Computed values

PBEsol on rescaled r²SCAN geometries run on IrAl (Pm-3m, cubic), substrate-free layer, 5.08 nm thick, parallel to the (110) plane, 24-layer slab (remark: not checked against measurements) finished: excess energy over the bulk crystal (0 K) = 0.066 eV/atom, excess energy per nominal surface area (0 K) = 2.02 J/m²